Calculations on the reaction HCHO* → CH2* + O* on Rh(100) with optB88-vdW//rev-vdW-DF2 (remark: not checked against measurements) yield a surface reaction energy ΔE, each adsorbate in its own cell of 0.05 eV.

Calculations on the etch step (*N)SiF3 + H2O(g) → *NH + SiF3(OH)(g) (H2O breaking the last Si-N back bond; once the site has reacted with 2 HF; the site also has a dative bond to *NH2) on β-phase Si3N4 (10-10) surface functionalized with NH2 at 4.5 groups/nm² and NH at 4.5 groups/nm² (1.32 nm² surface cell) with RPBE//r²SCAN+rVV10 (remark: not checked against measurements; the by-product is still bonded) yield an energy of the adsorbed products relative to the separated reactants of -0.92 eV and an energy required to desorb the volatile reaction product of 0.21 eV.

With optB88-vdW//rev-vdW-DF2, we obtain for cleavage of oxygen from surface-bound MoOI3, with MoI3 and O both staying adsorbed, on Mo5Si3(110) terminated by silicon (remark: this method puts whole depositions too far uphill) a surface reaction energy ΔE, each adsorbate in its own cell of -1.33 eV.

Calculations on the etch step (*Si)GeH3 + *Ge-H → *Si + *Ge + GeH4(g) (GeH4 leaving, with a neighbour's H; once the site has reacted with 2 H2) on H-terminated Si0.5Ge0.5(100)-(2×1) with one H per dimer atom (scission of the 2.40 Å bond at the Ge with starting bonds Ge-H 1.53, 1.53, 1.54 Å and Ge-Si 2.40 Å, in-plane cell area 1.22 nm²) with rev-vdW-DF2//r²SCAN+rVV10 (remark: not checked against measurements; may include the relief of strain in an etched pit; one random arrangement of the alloy) yield a reaction energy, products adsorbed (before desorption) of 0.82 eV.

Calculations on the reaction CH3CH(CH3)NC(CH2)NCH(CH3)CH3* → CH3CH(CH3)NC(CH2)NC(CH3)CH3* + H* on Al/Cu-terminated η2-CuAl(001) (axes b < c < a) with RPBE//rev-vdW-DF2 (remark: not checked against measurements) yield a surface reaction energy ΔE, each adsorbate in its own cell of 0.68 eV.

With HSE06-D3(BJ)//r²SCAN+rVV10, we obtain for the etch step (*NH)3SiF + HF(g) + HF(g) → (*NH)2SiF2 + *NH2 + HF(g) (HF breaking the Si-N back bond, with a second HF as the proton's relay; NH in place of three of the site's O neighbours) on α-cristobalite SiO2(101) with 4.9 Q3 silanols per nm² (1.63 nm² surface cell) (remark: not checked against measurements) a ΔE (separated reactants → separated products) of -0.37 eV, a reaction energy ΔE = E(separated products) − E(separated reactants), best site found of -0.58 eV and a reaction energy before product desorption, relative to the separated reactants of -0.88 eV.

Calculations on the reaction F* + H* → HF(g) (recombinative desorption) at the two atoms of one dimer (Si-F and Si-H) on 2×1-reconstructed 3C-SiC(001) surface, otherwise fully H-terminated (1.52 nm² surface cell) with rev-vdW-DF2//r²SCAN+rVV10 (remark: not checked against measurements) yield an E_rxn to fully separated products of 3.98 eV.

With rev-vdW-DF2, we obtain for the reaction Ta(CH3)2(NH2)Cl2* → Ta(CH3)2(NH)Cl2* + H* on N-terminated ε-TaN(10-11) (remark: this method puts whole depositions too far uphill; a bond is so stretched that an adsorbate may be little more than its pieces) a surface reaction energy ΔE, each adsorbate in its own cell of -0.83 eV.